Calculated properties

compound & case & functional & remark & result \\
\hline
amorphous In-Ga-Zn-O (In:Ga:Zn = 5:1:6) & Zn atom (bonded to 4 O; 3.81 Å from the defect) at interstitial H (charge -1; as H on metal; nearest metals Zn at 1.7 Å, Zn at 1.8 Å, In at 2.6 Å, In at 2.9 Å and Ga at 3.0 Å) & r2SCAN & such values missed their lab check; a learned potential made the glass; usually not the lowest form at this charge & ⁶⁷Zn NQCC (C_Q) -19.3 MHz; electric-field-gradient (EFG) asymmetry η 0.29 \\
low-density amorphous InGaZnO$_4$ (5.53 g/cm³) & Zn atom (bonded to 3 O; to 4 O without the defect; 3.30 Å from the defect) at interstitial H (charge -1; as H on metal; nearest metals Ga at 1.7 Å, Zn at 1.8 Å, Zn at 2.1 Å, Zn at 3.3 Å and Ga at 3.7 Å) & HSE06 on r2SCAN geometries & such values missed their lab check; a learned potential made the glass; usually not the lowest form at this charge; includes a lasting rearrangement of the glass & ⁶⁷Zn NQCC (C_Q) 51.6 MHz \\
amorphous ternary oxide containing gallium and zinc in a mole ratio of 1 to 1 & Zn atom (bonded to 3 O; to 4 O without the defect; 1.50 Å from the defect) at an O vacancy (charge 0; the missing O was bonded to 1 Ga and 3 Zn; nearest metals Zn at 1.5 Å, Ga at 1.7 Å, Zn at 1.8 Å, Zn at 2.5 Å and Ga at 3.3 Å) & HSE06 on r2SCAN geometries & such values missed their lab check; a learned potential made the glass & ⁶⁷Zn NQCC (C_Q) 17.5 MHz \\
amorphous In-Ga-Zn-O (In:Ga:Zn = 1:1:2) & Zn atom (bonded to 4 O at 1.90 to 2.03 Å) (the higher in coupling of 2 such), undefected host, quenched structure no. 1 & r2SCAN with semicore states & such values missed their lab check; a learned potential made the glass & ⁶⁷Zn NQCC (C_Q) 20.9 MHz \\
amorphous ternary oxide containing indium and zinc in a mole ratio of 1 to 3 & Zn atom (bonded to 4 O; 3.91 Å from the defect) at an O vacancy holding one H (charge -1; as H on metal; the missing O was bonded to 1 In and 3 Zn; nearest metals Zn at 1.9 Å, Zn at 2.0 Å, Zn at 2.1 Å, In at 2.1 Å and Zn at 3.0 Å) & LAK on r2SCAN geometries & such values missed their lab check; a learned potential made the glass; it may ionize in a larger cell; metals trap two of the electrons, and in HSE06 such forms are almost never as stable as charge +1 & ⁶⁷Zn NQCC (C_Q) 34.2 MHz \\
amorphous In-Ga-Zn-O (In:Ga:Zn = 4:1:1) & Zn atom (bonded to 4 O at 1.94 to 2.08 Å), undefected host, quenched structure no. 3 & LAK on r2SCAN geometries & such values missed their lab check; a learned potential made the glass & ⁶⁷Zn NQCC (C_Q) 14.9 MHz \\
amorphous Ga-Zn oxide (Ga:Zn = 2:1) & Zn atom (bonded to 5 O at 1.91 to 2.49 Å), defect-free, quenched sample 2 & r2SCAN with semicore states & such values missed their lab check; a learned potential made the glass & ⁶⁷Zn NQCC (C_Q) -29.0 MHz \\
amorphous ternary oxide containing indium and zinc in a mole ratio of 1 to 5 & Zn atom (bonded to 4 O at 1.92 to 2.08 Å), undefected host, quenched structure no. 2 & LAK on r2SCAN geometries & such values missed their lab check; a learned potential made the glass & ⁶⁷Zn NQCC (C_Q) 22.5 MHz \\